Simulation summary

crystal  symmetry  system  theory  result
ZrSn3S8  -  sheet  PBE  E_vac − E_VBM 6.6 eV
FeCrB7C  Pm  -  MACE-MPA-0 (machine-learned potential)  VRH shear modulus G 171.1 GPa; VRH Young's modulus 416.7 GPa